DFT results

At the r2SCAN+rVV10 level, FeSeS(001) (P2₁3) (13.8 Å thick film) shows an ionization potential of 5.20 eV.
At the SCAN+rVV10 level, InB₂P₂As(11-20) (P3m1) (5.2 Å thick film) shows an ionization potential of 4.63 eV.
At the WC level, TlF(010) (Pmmn) (8.9 Å thick film) shows an ionization potential of 5.62 eV.
At the r2SCAN+rVV10 level, a 2D form of PbMnBr₄ (P2/m) (thickness 1 layer) shows an ionization potential of 6.76 eV.
According to SCAN+rVV10, the (110) surface of RbAg3Se2 (C2/m) (8.3 Å film) has an ionization potential of 4.38 eV.
According to PBEsol+D3(BJ), a thin (11-20)-oriented layer of BeZnS₂ (~7 Å thick ({110} of the parent cubic lattice)) has an ionization potential of 6.31 eV.
At the GGA-PBEsol level, LaRuSbO₆(11-20) (P312) (10.5 Å thick film) shows an ionization potential of 4.94 eV.
According to HISS, a 2D form of Pt₃NiO₈ (R-3m) (2-layer) has an ionization potential of 9.29 eV.
According to GGA-PBEsol, Pb₄SnS₂Se₃(11-20) (R-3m) (8.5 Å thick film) has an ionization potential of 4.43 eV.
At the r2SCAN+D3(BJ) level, a sheet of AgCrO3F (C2/m) (1 layer) shows an ionization potential of 7.05 eV.
According to r2SCAN+D3(BJ), the (100) surface of YSc4AlN6 (C2/m) (14.2 Å film) has an ionization potential of 3.11 eV.
At the r2SCAN+rVV10 level, PtGeTe(010) (Pca2₁) (6.3 Å thick film) shows an ionization potential of 5.30 eV.